{"compound": "HgZn₂Te₃", "space_group": "Pm, No. 6", "system": "neutral vacancy on the Zn sublattice (V_Zn) (site 3 of 4), 24-atom cell, μi = μi(pure element)", "method": "SevenNet-l3i5 (machine-learned potential)", "defect formation energy [eV]": 1.3}
{"compound": "ordered Cd₀.₇₅Zn₀.₂₅S₀.₂₅Te₀.₇₅", "space_group": "R3m, No. 160", "system": "neutral Cd-on-Zn antisite defect (Cd_Zn), 32-atom cell, μi = μi(pure element)", "method": "HSE06", "defect formation energy [eV]": 0.0}
{"compound": "Mo₂RhPt", "space_group": "P4/mmm, No. 123", "system": "neutral Pt-on-Mo antisite defect (Pt_Mo), 32-atom cell, μi = μi(pure element)", "method": "PBEsol", "defect formation energy [eV]": 0.2}
{"compound": "LaSeCl", "space_group": "Pnma, No. 62", "system": "neutral Cl interstitial (Clᵢ), 24-atom cell, μi = μi(pure element)", "method": "vdW-DF3-opt2", "remark": "doubtful: it includes the strain energy of another functional's geometry", "defect formation energy [eV]": 1.4}
{"compound": "Ti₄Ni₂P₃", "space_group": "Amm2, No. 38", "system": "neutral vacancy on the Ti sublattice (V_Ti) (site 3 of 3), 36-atom cell, μi = μi(pure element)", "method": "r²SCAN+rVV10", "defect formation energy [eV]": 2.9}
{"compound": "Ti₃PtC₂", "space_group": "P6₃/mmc, No. 194", "system": "neutral vacancy on the Ti sublattice (V_Ti) (3-fold site), 48-atom cell, μi = μi(pure element)", "method": "PBEsol", "defect formation energy [eV]": 5.1}
{"compound": "NbRhPtPd", "space_group": "I4̄m2, No. 119", "system": "neutral Nb-on-Pd antisite defect (Nb_Pd), 32-atom cell, μi = μi(pure element)", "method": "r2SCAN", "defect formation energy [eV]": -0.2}
{"compound": "SrGe₂As₂", "system": "neutral vacancy on the As sublattice (V_As) in a sheet, 35-atom cell, μi = μi(pure element)", "method": "r2SCAN", "defect formation energy [eV]": 2.8}